Calculated properties

* CoCuSn8 [C222]: r2SCAN meta-GGA mass density 7.727 g/cc, avg. NN distance r_NN 2.692 Å, lattice parameter a 6.288 Å, length of lattice vector b 11.66 Å, c 6.285 Å, mean Co-site bond distance (CN = 8) 2.685 Å
* Ru2GeSi [Fm-3m]: MACE-MPA-0 (machine-learned potential) longitudinal sound velocity v_l (polycrystalline) 6.641 km/s, transverse acoustic velocity v_T in polycrystalline form 3.202 km/s, elastic Debye temperature θ_D 452.9 K
* RbAuS₂ [Pmmm], in the KAuS₂ lattice: PBE0 calculated minimum direct band gap 2.651 eV
* Sn₂Ge₂SSe₃ [R3m]: DFT (PBEsol) (remark: doubtful: it relaxed to a cell whose proportions differ from the given one's by over 8%) single-crystal elastic constant C44 12.71 GPa, Voigt-Reuss-Hill Poisson ratio ν_VRH 0.340, longitudinal sound velocity v_l (polycrystalline) 3.503 km/s, transverse acoustic velocity v_T in polycrystalline form 1.726 km/s, elastic Debye temperature θ_D 201.9 K
* Sc₄Te₃ [R3̄m]: r2SCAN+rVV10 formation energy -1.06 eV per atom
* CuAl2-type Ta₂Ni [I4/mcm], +2% isotropic strain within the (100) plane: rev-vdW-DF2 near-Fermi-level density of states (DOS, window half-width ≈ 0.2 eV) 1.006 states/eV per atom, strain-induced change in total energy 11.24 meV/atom, mean in-plane stress (negative in compression) 5.824 GPa
* In₂Ga₂N₃As [Pmm2]: DFT-LDA (remark: doubtful: it includes the strain energy of another functional's geometry) formation energy -0.23 eV per atom
* InAl₃N₂As₂ [P3m1], P = 20 GPa: r2SCAN meta-GGA atomic volume 15.2 A^3/atom